Computed values

BiNa2K [#225], using the KNa2Sb cell parameters; B3PW91; computed electronic band gap 1.22 eV
TiSnGe2Te2 [#99], uniaxially strained by +2.4% along [001]; DFT (PBEsol); computed electronic band gap 0.00 eV
Sc3GaN4 [#12]; AM05; computed electronic band gap 0.47 eV
CrSi2 [#123]; HSE06 hybrid DFT (remark: not the ground state); computed electronic band gap 0.00 eV; vs experiment: CrSi2 (P6222): band gap = 0.3 eV (300 K)
Al2GaP2As [#119], under biaxial strain of +4.5% in the (001) plane; Hartree-Fock; computed electronic band gap 7.03 eV
SiS2 [P42/nmc], on the lattice of GeS2; HSE06+D3(BJ); computed electronic band gap 2.62 eV
SnK4GeSe2Te2 [#6]; revM06; computed electronic band gap 2.71 eV
Rh3Al [P4/mbm]; WC; computed electronic band gap 0.00 eV